RPBE ΔSCF on r2SCAN+rVV10 geometries run on pristine Cu(111), surface Cu atom (bonded to 9 Cu, and to O of the adsorbate; 0.1 Å above the adsorbate-free surface's top heavy atom) beside intact adsorbed benzaldehyde, coverage 1.14 × 10¹⁴ cm⁻² (remark: its lab check passed, but had no case like this) finished: BE(Cu 2p3/2) relative to the Fermi edge with single-line experimental calibration = 932.52 eV, Cu 2p3/2 core-level shift with respect to the substrate line = -0.29 eV